DFT results

Formula & Case & Functional & Remark & Result \\
\hline
S in place of one Ir atom 0.7 Å below the stepped Ir(211) surface & S relaxes off the site & rev-vdW-DF2 & this method missed its lab check on pure metals; metastable, as the impurity lies lower away from the site & incorporation energy of S in place of Ir (vs. gaseous H₂S less H₂ for S, crystalline Ir for the removed atom) -0.33 eV; segregation energy E_seg with respect to the same type of site at a depth of 4.6 Å (negative if this site is favoured) -2.73 eV \\
substitutional Ti on one Sc site 2.6 Å below the Sc-terminated ScSi(010) surface & axes c < a < b & r²SCAN+rVV10 on rescaled rev-vdW-DF2 geometries & the same calculation in rev-vdW-DF2 missed its lab check on pure metals & formation energy of substitutional Ti on the Sc site (referenced to the elemental solids) 0.51 eV; segregation energy E_seg with respect to the same type of site at a depth of 4.8 Å (negative if this site is favoured) 0.00 eV \\
F in place of one Si atom 1.9 Å below the Si-terminated TaSi2(10-12) surface & F relaxes off the site & RPBE on rescaled rev-vdW-DF2 geometries & the same calculation in rev-vdW-DF2 missed its lab check on pure metals & substitutional formation energy E_f (μ_F from gaseous HF minus 1/2 H₂, μ_Si from bulk solid Si) 1.81 eV; segregation energy E_seg with respect to the same type of site at a depth of 4.2 Å (negative if this site is favoured) -1.56 eV \\
substitutional Sn at the Mo site 4.1 Å below the Si-terminated Mo₃Si(110) surface & - & rev-vdW-DF2 & this method missed its lab check on pure metals & energy to substitute tin for molybdenum, with solid α-tin and solid molybdenum as reservoirs 2.85 eV \\
Sb in place of one Si atom 4.9 Å below the Ni/Si-terminated NiSi(111) surface & axes b < a < c & BEEF-vdW on rescaled rev-vdW-DF2 geometries & the same calculation in rev-vdW-DF2 missed its lab check on pure metals & substitutional impurity formation energy (μ_Sb set by gaseous SbH₃ minus 3/2 H₂, μ_Si by bulk solid Si) 0.07 eV \\
Sn in place of one Si atom 4.1 Å below the Si-terminated NbSi2(10-12) surface & - & RPBE on rescaled rev-vdW-DF2 geometries & the same calculation in rev-vdW-DF2 missed its lab check on pure metals & energy to substitute tin for silicon, with solid α-tin and solid silicon as reservoirs 1.62 eV \\
Sc_Mo defect 5.0 Å beneath the Si-terminated surface of tetragonal MoSi₂(112) & - & rev-vdW-DF2 & this method missed its lab check on pure metals & formation energy of substitutional Sc on the Mo site (referenced to the elemental solids) 1.27 eV \\
Al/Sc-terminated Al₃Sc(111) with one Al atom 2.5 Å below the surface replaced by Ti & - & BEEF-vdW on rescaled rev-vdW-DF2 geometries & the same calculation in rev-vdW-DF2 missed its lab check on pure metals & formation energy of substitutional Ti on the Al site (referenced to the elemental solids) 0.75 eV; segregation energy E_seg with respect to the same type of site at a depth of 4.9 Å (negative if this site is favoured) -0.09 eV \\